DFT results

## (101)-oriented alpha-cristobalite SiO₂ with 4.9 Q3 Si-OH surface sites per nm², band of the antisymmetric Hf-Cl stretch of Cl bonded to Hf (one mode per cell) at the reacting site before the step O-HfCl3* + iPrOH → O-HfCl2(OiPr)* + HCl (earlier: HfCl4 binds at O-H and loses Cl as HCl), in-plane cell area of 1.6 nm²
DFT (PBEsol) results
remark: not checked against measurements; less sure, as it couples to atoms that were held; rough, from few k-points
infrared intensity (per cell, summed over both in-plane directions): 140 km/mol